Simulation summary

With DFT-r2SCAN, we obtain for TiTaVC2 (R3m) a shear modulus of 154 GPa and a Young's modulus of 382 GPa.
With DFT-PBEsol, we obtain for CaIr2Be3 (#191) a shear modulus of 58 GPa and a Young's modulus of 154 GPa.
Calculations on Hf3Zr3BeGe2 (#189) with DFT-r2SCAN yield a shear modulus of 78 GPa and a Young's modulus of 194 GPa.
With DFT-r2SCAN, we obtain for SrLa5Ga5SiO18 (#143) a shear modulus of 82 GPa and a Young's modulus of 215 GPa.
With DFT-r2SCAN, we obtain for TiNi4PtAl2 (#139) a shear modulus of 83 GPa and a Young's modulus of 219 GPa.
Calculations on Ca4Au2O9 (P-3c1) with DFT-r2SCAN yield a shear modulus of 41 GPa and a Young's modulus of 111 GPa.
With DFT-r2SCAN, we obtain for Hf4Ta2AlC5 (#189) a shear modulus of 177 GPa and a Young's modulus of 421 GPa.
With r2SCAN+U, we obtain for 2H-CuGaO2 (P63/mmc) a shear modulus of 63 GPa and a Young's modulus of 168 GPa.
Calculations on TiWC2 (#194) with DFT-r2SCAN yield a shear modulus of 233 GPa and a Young's modulus of 566 GPa.
Calculations on Sr(BF4)2 (P-4n2) with DFT-r2SCAN yield a shear modulus of 5 GPa and a Young's modulus of 14 GPa.
With DFT-r2SCAN, we obtain for D022 vanadium trialuminide a shear modulus of 111 GPa and a Young's modulus of 260 GPa.
Calculations on CsK2YNb2O8 (#164) with DFT-r2SCAN yield a shear modulus of 28 GPa and a Young's modulus of 70 GPa.
Calculations on HfTa3Ni3Al5 (#8) with DFT-PBEsol yield a shear modulus of 111 GPa and a Young's modulus of 276 GPa.
With DFT-r2SCAN, we obtain for HfRu2PdIn2 (#123) a shear modulus of 83 GPa and a Young's modulus of 214 GPa.
Calculations on LuTc2SiC (Immm) with DFT-r2SCAN yield a shear modulus of 71 GPa and a Young's modulus of 189 GPa.
Calculations on PbHf2O6 (#60) with DFT-r2SCAN yield a shear modulus of 72 GPa and a Young's modulus of 190 GPa.
With DFT-r2SCAN, we obtain for YHfZr7Al3 (Cmmm) a shear modulus of 52 GPa and a Young's modulus of 131 GPa.
With r2SCAN+rVV10, we obtain for lanthanum oxybromide (#129) a shear modulus of 35 GPa and a Young's modulus of 87 GPa.
With DFT-r2SCAN, we obtain for ZnSiTeO6 (#149) a shear modulus of 75 GPa and a Young's modulus of 196 GPa.
Calculations on ZrCoSi (#62) with DFT-r2SCAN yield a shear modulus of 96 GPa and a Young's modulus of 241 GPa.
With DFT-r2SCAN, we obtain for YIrZn (#189) a shear modulus of 41 GPa and a Young's modulus of 110 GPa.
Calculations on NaLa2CuGa2Ta2O12 (#86) with DFT-r2SCAN yield a shear modulus of 88 GPa and a Young's modulus of 227 GPa.
Calculations on Hf9CdSn2 (#123) with DFT-PBEsol yield a shear modulus of 56 GPa and a Young's modulus of 146 GPa.
With DFT-r2SCAN, we obtain for ordered CuGa0.5Al0.5O2 (#10) a shear modulus of 77 GPa and a Young's modulus of 201 GPa.
Calculations on HgCdS2 (Pna21) with r2SCAN+rVV10 yield a shear modulus of 14 GPa and a Young's modulus of 40 GPa.
With DFT-r2SCAN, we obtain for V5B6 (Amm2) a shear modulus of 253 GPa and a Young's modulus of 589 GPa.
Calculations on Nb6SnC2P3 (#187) with DFT-r2SCAN yield a shear modulus of 107 GPa and a Young's modulus of 271 GPa.
Calculations on Mn4Fe3B4 (#115) with DFT-r2SCAN yield a shear modulus of 136 GPa and a Young's modulus of 334 GPa.
With DFT-PBEsol, we obtain for ordered Hf0.2Zr0.8Ta0.4Nb0.6Al6 (#107) a shear modulus of 98 GPa and a Young's modulus of 232 GPa.
With r2SCAN+rVV10, we obtain for YCuSn (#186) a shear modulus of 60 GPa and a Young's modulus of 146 GPa.
With DFT-r2SCAN, we obtain for V3Cr (#166) a shear modulus of 74 GPa and a Young's modulus of 190 GPa.
Calculations on ordered Hf1.5Zr1.5Os (#123) with DFT-r2SCAN yield a shear modulus of 69 GPa and a Young's modulus of 176 GPa.